Computed values

MS1 run on Rb2LaLuTe4 in P2/m finished: calculated E_g (direct) = 1.826 eV
sX-LDA run on PbZrSn2O7 in P21/m finished: calculated bandgap = 3.4 eV
PET-OMat-S (machine-learned potential) run on ordered Mg0.5Zn0.5Sc2Ag in R-3m finished: heat of formation = -0.2 eV atom⁻¹
PBEsol run on CaCuGa6 in P4/mmm, at 5 GPa finished: atomic volume = 17 Å³/atom
r2SCAN run on CuGeO5Sn in C2/c finished: total magnetic moment per atom = 0.1 μ_B/atom
PBEsol+SOC run on O8SnV3 in P2, +2.25% biaxial strain in the (100) plane finished: total magnetic moment per atom = 0.2 μ_B/atom
HSE06 run on BFe6GaIn in P-6, spins ferromagnetic finished: total magnetic moment per atom = 1.8 μ_B/atom
PBEsol run on Rb6H4ClF in C2/m (remark: doubtful) finished: directionally averaged hole effective mass (harmonic mean) = 2.406 m0
HSE06 run on HfPtS8Sn2 in P3m1, +2.4% biaxial strain in the (0001) plane finished: calculated E_g (direct) = 2.140 eV, optical transition energy (median) = 5.295 eV
HSE06+D3(BJ) run on C7H7N5O2S in P-1 finished: calculated bandgap = 4.8 eV
LDA run on Li2AgF3 in P-3m1, at 4.5 GPa finished: onset energy of strong light absorption (abs. coeff. 10/μm) = 3.742 eV, 589 nm reflectivity = 9.880 %, refractive index n (λ = 589 nm) = 1.917, optical extinction coefficient at a wavelength of 589 nm = 0.000, refractive index n (λ = 193 nm) = 1.339, optical extinction coefficient at a wavelength of 193 nm = 0.590
HSE06 run on Ba4Zr3S10 in I4/mmm, +3% uniaxial strain along [110] finished: calculated E_g (direct) = 1.500 eV, energy relative to the unstrained structure = 6.186 meV atom⁻¹, uniaxial stress (tension positive) = 2.507 GPa